## Si(100)-(2×1) surface with every surface dimer terminated by one H per atom, etch step (*Si)2SiCl2 + Cl2(g) → (*Si)SiCl3 + *SiCl (Cl2 breaking the Si-Si back bond; once the site has reacted with 1 HCl), 1.18 nm² slab cell
ωB97M-V//r2SCAN+rVV10 results
remark: not checked against measurements
initial-state adsorption energy E_ads (negative values indicate binding): -0.24 eV

## the gas-phase ion-pair formation e⁻ + NbCl4(NCO) → NbCl3(NCO)⁺ + Cl⁻ + e⁻
CCSD(T)//ωB97X-D3(BJ) results
remark: not checked against measurements; some of this molecule's thresholds have a large triples correction
Eth (thermochemical, 0 K): 6.98 eV

## amorphous SiO2 with 4.1 OH per nm², O atom (in a molecule with no bond to the surface; bonded to H and Si; accepting an H bond from O, donating an H bond to O) of intact adsorbed SiMe3(OH), coverage 0.69 per nm²
r2SCAN on r2SCAN+rVV10 geometries results
remark: one small patch, and a learned potential made the glass; the surface is metastable, as it has a lower form
ground-state Bader charge of O: -1.51 e
q_Bader(O) with the core hole (hole charge included): -0.89 e
increase in the adsorbate's Bader electron population with the core hole (an overestimate of the charge transfer): 0.11

## Ag/Mo(110) (single adatom, 1.5% biaxial compression)
transition-state theory on RPBE with r2SCAN+rVV10's prefactor results
remark: not checked against measurements
k_hop per path along the easiest direction (T = 25 °C): 3.9e+09 s⁻¹
k_hop per path along the easiest direction (T = 100 °C): 1.1e+10 s⁻¹

## BN (F-43m), O on N's site next to interstitial H, charge +1, spin 1/2, about C3v symmetry, nucleus: B with 4 N at 1.55 to 1.59 Å, 2.68 Å from the atom with the most spin, mean of 6 alike
HSE06 results
remark: this charge is never the stable one; in a test radical the isotropic part was over 25% off the all-electron value
smallest-magnitude ¹¹B A-tensor principal component: 1.40 MHz
principal ¹¹B hyperfine coupling constant with the second-largest absolute value: 1.53 MHz
largest-magnitude principal value of the ¹¹B hyperfine tensor: 4.69 MHz
core spin-polarisation contribution to the ¹¹B Fermi contact term: -0.18 MHz

## near-interface V_N–F defect in the Al2SiO5/GaN(0001) stack, Ga-face GaN(0001)/Al2SiO5, interface no. 1, 1.5 Å on the GaN side
HSE06 results
remark: one site in one model
total spin moment in charge state +1: 1 μB
shortest interatomic distance from the F atom to a bonded neighbour, Ga, charge state +1: 1.956 Å
partial charge of the fluorine atom from intrinsic atomic orbitals, charge state +1: -0.44 e
maximum on-site spin moment from Hirshfeld partitioning, on Ga, charge state +1: 0.26 μB

## non-crystalline Ga-Zn oxide of metal composition Ga:Zn = 1:5, O atom (bonded to 2 Ga and 1 Zn at 1.85 to 1.97 Å), pristine, quenched model 5
r2SCAN with semicore states results
remark: such values missed their lab check; a learned potential made the glass
¹⁷O NMR quadrupolar coupling parameter C_Q: 5.46 MHz

## O out-diffusion at the Si/Ti-terminated TiSi(210) surface, axes b < c < a, the most weakly bound atom of an adsorbed layer of 10.3 O atoms/nm² (10 per cell), with the others left on the surface, from its most stable site up to 2.15 Å deep to that on the surface
RPBE on rescaled rev-vdW-DF2 geometries results
remark: not checked against measurements
overall activation barrier Ea (not ZPE-corrected): 0.81 eV

## protonolysis reaction SiCl3NH2(g) + NH3(g) → SiCl2(NH2)2(g) + HCl(g)
transition-state theory with Eckart tunneling on PBE0-D3(BJ)//ωB97X-D3(BJ) results
remark: the same calculation in ωB97M-V missed its lab check on rates
log₁₀ of the second-order rate constant (cm³ molecule⁻¹ s⁻¹) in the infinite-pressure limit at 100 °C: -18.3
log₁₀ of the second-order rate constant (cm³ molecule⁻¹ s⁻¹) in the infinite-pressure limit at 200 °C: -17.5
log₁₀ of the second-order rate constant (cm³ molecule⁻¹ s⁻¹) in the infinite-pressure limit at 300 °C: -16.9
log₁₀ of the second-order rate constant (cm³ molecule⁻¹ s⁻¹) in the infinite-pressure limit at 400 °C: -16.4

## monoclinic hafnium oxide, (H_i + In_Hf) complex, charge +1, spin 1/2, about C1 symmetry, nucleus: In with 6 O at 2.07 to 2.33 Å, part of the defect, 2.51 Å from the atom with the most spin
DD-PBE0 on HSE06 geometries results
indium-115 quadrupole coupling constant eQV_zz/h: 142 MHz
Voronoi spin population of the atom: 0.001 electrons

## elementary step Si3H8* ⟶ SiH3SiH2* + SiH3* on CoSi2(111) (Si termination) precovered with 3.6 CO/nm², slab cell with a surface area of 1.12 nm²
rev-vdW-DF2 results
TS bond distance of the cleaving Si–Si bond: 2.67 Å
magnitude of the imaginary frequency at the transition state in the rigid-slab approximation: 123 cm-1
q_ads(TS), net Bader charge: 0.11 e
ΔZPE‡ (forward): -0.02 eV

## amorphous InGaZnO4 with 6.9 OH per nm², band of the Si-H stretch of SiH3 bonded to O (the highest in wavenumber of 3 such; one mode per cell) at the reacting site before the step O-H* + O-SiH3* → (O)2SiH2* + H2 (earlier: SiH3(NiPr2) binds at O-H and loses NiPr2 as HNiPr2), 1.2 nm² cell
r2SCAN+rVV10 results
remark: one small patch, and a learned potential made the glass
mean bond distance of the stretching bonds: 1.480 Å
Cartesian force constant of the bonded pair projected onto the bond axis: 16.8 eV/Å²

## gas-phase protolysis MoO2(acac)2 + N2H4 → MoO2(NH2NH)(acac) + Hacac, Hacac: acetylacetone (enol), acac: acetylacetonate
r2SCAN-D4//ωB97X-D3(BJ) results
remark: the same calculation in ωB97M-V missed its lab check on transition metals' reaction enthalpies
molar reaction enthalpy ΔrH at T = 298 K: 45.9 kJ/mol

## initial complex formed between Hf(CH3O)4 and CH3CH2OH in the gas phase before protolytic cleavage to Hf(CH3CH2O)(CH3O)3 and CH3OH, multiplicity = 1
PW6B95-D3(BJ)//ωB97X-D3(BJ) results
remark: not checked against measurements
relative enthalpy at 298 K (vs. separated reactants): -49.6 kJ/mol

## non-crystalline In-Ga oxide of metal composition In:Ga = 1:1, O atom (bonded to 2 In and 1 Ga; 2.89 Å from the defect) at an O vacancy (charge +2; the missing O was bonded to 1 In and 2 Ga; nearest metals Ga at 1.8 Å, In at 1.9 Å, Ga at 2.9 Å, Ga at 3.2 Å and In at 3.7 Å)
r²SCAN results
remark: not checked against measurements; a learned potential made the glass; without the cell's charged background, about 0.2 eV higher per unit of positive charge; with the core hole its sign may differ
ΔEB(O 1s, initial state) with respect to the pristine-film O average: -0.29 eV
O 1s binding energy shift without final-state effects, relative to the same atom in the absence of the defect: 0.18 eV

## hafnium nitride (Fm-3m), Cd diffusion by exchange with a vacancy, substitutional on the N site, paired with V_N
optB86b-vdW on r2SCAN geometries results
remark: not checked against measurements
solute–vacancy binding energy (positive = attractive): 0.28 eV